Calculated properties

perovskite cell of 8 BaTiO$_{3}$ units with co-substitution of 1 Ba by Bi and 1 Ti by Sc, stress-free crystal modeled by one SQS with R3m symmetry, pseudocubic lattice constants a ≤ b ≤ c by r2SCAN+rVV10 (remark: this method missed its lab check; the cell is polar, so this may be a frozen ferroelectric's response) => frequency of the soft mode polarized along a 49 cm^-1, frequency of the b-polarised soft phonon 49 cm^-1, soft phonon frequency for polarization along c 49 cm^-1, relative contribution of the soft mode to the lattice dielectric constant along a 0.21, fractional soft-mode contribution to ε$_{ion}$ along b 0.21, fraction of the c-axis ionic permittivity due to the soft mode 0.21
CoCl$_{2}$ + CH$_{3}$OH → CoH(CH$_{3}$O)Cl$_{2}$ (gas phase, oxidative addition) by ωB97X-D3(BJ) => ΔS‡ (298 K, 1 bar, doublet path, vs. separated reactants) -146.4 J/(mol K), zero-point vibrational energy contribution to the enthalpy of activation from separated reactants along the doublet path -7.3 kJ mol⁻¹
α-gallium(III) nitride, defect pair of a F interstitial defect and a B substitutional on Ga, charge 0, C1 but nearly Cs symmetry, local vibrational mode: the highest of 7, shared by the defect's B and F by DFT-r2SCAN => ω$_{harm}$ 1087 cm^-1, harmonic wavenumber ν̃ after ¹¹B → ¹⁰B isotope substitution of the defect boron atom 1123 cm^-1
TiAl [P4/mmm], L10 structure, in tension along [100], other stresses relaxed by DFT-PBEsol (remark: the same calculation in r2SCAN missed its lab check; in r2SCAN an instability sets in before the peak) => tensile σ$_{ideal}$ (first true-stress peak) 18.0 GPa
H-adsorbed Nb(110) (θ = 26.1 H/nm², initially adsorbate-free surface), reaction 1/2 H2(g) → H(surface), 0.92 nm² slab cell by RPBE//r2SCAN+rVV10 (remark: r2SCAN+rVV10 missed its lab check) => average reaction energy from zero to this coverage -0.55 eV, interval-averaged reaction energy (coverage from 19.5/nm² to the current coverage) -0.30 eV
amorphous InZnO_x (In/Zn = 2/1), O atom (bonded to 2 In and 2 Zn; 2.57 Å from the defect) at an O vacancy holding two H (charge +2; as one H on metal and a hydroxyl; the missing O was bonded to 4 In; nearest metals In at 2.1 Å, In at 2.3 Å, In at 2.3 Å, In at 2.7 Å and Zn at 3.7 Å) by DFT-r2SCAN (remark: such values missed their lab check; a learned potential made the glass) => ¹⁷O quadrupolar coupling constant C_Q 3.52 MHz, EFG asymmetry parameter η 0.54
SiO$_{2}$(101) (α-cristobalite, single SiOH: 4.9 nm⁻²), Ga atom (in C12H31GaN3; bonded to 3 N, and to O of the surface) of reacted Ga(NEt2)3 (turned into C12H31GaN3 (with H from the slab, on O)), coverage 0.61 × 10¹⁴ cm⁻² by PBEsol ΔSCF on r2SCAN+rVV10 geometries (remark: not checked against measurements; other products may be lower) => core-level Ga 2p3/2 binding-energy shift (relative to Ga bonded to 3 N in gaseous Ga(NEt2)3) 0.47 eV
gaseous AlH2(OiPr), name: dihydrido(isopropoxo)aluminium by G0W0@ωB97X-D3(BJ)//ωB97X-D3(BJ) => ionisation energy of occupied level 1, counted from the highest, degenerate levels grouped 10.7 eV